Compound	Space group	System	Method	Result
O5Pb2Ti	Pc, #7	-	r²SCAN+rVV10	crystal density 8.56 g/cm3; formation energy ΔE_cp relative to the most competing phases 39 meV per atom; energy of cohesion 5.14 eV atom⁻¹; density of states at the Fermi energy 0.05 per eV per atom
Ba3HfO5	P4/ncc, #130	-	DFT-r2SCAN	net spin moment 0.00 μB per atom
Au5FGe3	P1, #1	-	DFT-r2SCAN	heat of formation -0.23 eV atom⁻¹
Fe2O3SeSi	I4/mmm, #139	-	r²SCAN+rVV10	atomic volume 16.6 Å3/atom
SeSi	F222, #22	-	r²SCAN+rVV10	crystal density 3.57 g/cm3; formation energy ΔE_cp relative to the most competing phases 32 meV per atom; energy of cohesion 4.11 eV atom⁻¹
AlInMnSe4	I-4, #82	-	r²SCAN+rVV10	atomic volume 26.4 Å3/atom
KBiScRuO6	R3	-	DFT-HSE06	maximum on-site magnetic moment 1.58 Bohr magnetons; J_s 0.00 T; min(E_non-FM) − E_FM -35 meV per magnetic atom
Mn2N8Ti5	I4/mmm, #139	double counting: following, bands: r2scan, kelvin: 600	r²SCAN+DMFT at 600 K	smaller of the magnetic-ion shares of the valence and conduction band edge states in DMFT, taken as 0 when no gap exists or a wide band sets it 0.00 %
CrTiN	P4/nmm	(001) surface	DFT-r2SCAN	γ_surf 1.65 J m⁻²
pyrite-type GeO2	-	(111) surface	DFT-r2SCAN	γ_surf 1.02 J m⁻²
As4Ga3Mn	P-43m, #215	-	DFT-r2SCAN	atomic volume 22.9 Å3/atom
B6CeFeMn	Imm2, #44	-	DFT-r2SCAN	net spin moment 0.00 μB per atom